DFT results

- PrFe2Si2 in I4/mmm, (101) surface, film 3.6 angstroms in thickness: r2SCAN meta-GGA work function 4.8 eV